Computed values

crystal; system; functional; remark; XPS chemical shift of Hf 4f7/2 from the substrate component [eV]
clean (-111) face of HfO2 in the monoclinic phase; "surface Hf atom (bonded to 6 O, and to O of the adsorbate; 1.1 Å below the adsorbate-free surface's top heavy atom; one of 3 alike) beside the adsorbed product of the step Ti(OiPr)4 → Ti(OiPr)3* + OiPr*, adsorbate coverage of 0.76 per nm²"; PBEsol ΔSCF on r2SCAN+rVV10 geometries; "its lab check passed, but had no case like this; the product may have lower forms; less sure for a transition metal in a compound"; -0.04